DFT results

r2SCAN shifted to the HSE06 gap run on trigonal AsO6RbRu (space group P312, #149) finished: long-wavelength limit of the optical refractive index n_∞ = 2.31, high-frequency dielectric constant = 5.35, refractive index at 589 nm = 2.53, double refraction at long wavelengths = 0.427, Δn at 589 nm = 0.615, direct absorption edge (α = 1 μm⁻¹) = 1.76 eV
DFT (r2SCAN) run on CuS2 (space group Pnnm) finished: unscreened Drude plasma energy = 4.98 eV, minimum Drude plasma frequency over polarization directions = 4.43 eV, lowest plasmon excitation energy = 2.12 eV, width of the transparency window above the plasmon = 0.40 eV, plasmonic FOM (−Re ε/Im ε) at 633 nm = 0.77, solar absorptivity of the opaque material = 48 %
DFT (r2SCAN) run on Zr6RhCu5 (space group Cmmm) finished: minimum zirconium–copper bond distance d_min = 2.80 Å, minimum zirconium–rhodium bond distance d_min = 2.82 Å
DFT (r2SCAN) run on cubic CoGeNiZn (space group F-43m, #216) finished: minimum cobalt–germanium bond distance d_min = 2.49 Å, minimum cobalt–zinc bond distance d_min = 2.49 Å, minimum nickel–zinc bond distance d_min = 2.49 Å
DFT (r2SCAN) run on Ca2IrZn7 (space group P-4m2) finished: colour parameter L* = 86, redness (a*) = -1, CIELAB b* = 7, colour coordinate C* (CIELAB) = 7
DFT (r2SCAN) run on double perovskite DyO6RuSr2 finished: maximum atomic-sphere spin moment excluding 4f moments = 1.60 Bohr magnetons, average spin splitting within 1 eV below the valence band maximum = 0.014 eV, average spin splitting within 1 eV above the conduction band minimum = 0.008 eV, energy of the lowest competing magnetic order relative to the lowest altermagnetic order = -0.6 meV per magnetic atom
DFT (r2SCAN) run on orthorhombic BaS6Sc4 (space group Cmcm, #63) finished: avg. Bader vol. (Ba) = 24.2 Å3, avg. Bader vol. (Sc) = 10.7 Å3, avg. Bader vol. (S) = 27.1 Å3
DFT (r2SCAN) run on tetragonal B4C3Ni4Y3 (space group I4/mmm, #139) finished: C 2p electron count per atom (filled states) = 3.3, band center ε_2p − E_F of occupied C states = -3.51 eV
DFT (r2SCAN) run on tetragonal Ge2SnZr5 (space group I4/mcm, #140) finished: volume = 21 A^3/atom
r2SCAN+U run on monoclinic Cl6InPuTl2 (space group P21/c, #14) finished: energy above hull (E_hull) = 41 meV atom⁻¹, D_calc = 4.98 g/cc
r2SCAN+rVV10 run on ScInSnI6 (space group P312) finished: volume = 42 A^3/atom
DFT (r2SCAN) run on tetragonal Ga3Ge4La2Pd (space group P-4m2, #115) finished: absolute value of eQV_zz/h at the palladium nucleus = 36.9 MHz, highest Pd NQR frequency = 11.1 MHz